Simulation summary

N on O's site in monoclinic HfO2 (P21/c) (on the 4e site with 3 Hf + 1 O neighbours at a mean 2.19 Å) was studied in HSE06 (remark: a further charge may be stable; not checked against measurements), where its lowest stable defect charge state equals -1 e.
Within HSE06, substitutional Ce on the W site (CeW) in 2H-tungsten disulphide (P6_3/mmc, #194) (remark: not checked against measurements) is found to have a lowest stable defect charge state of -2 e.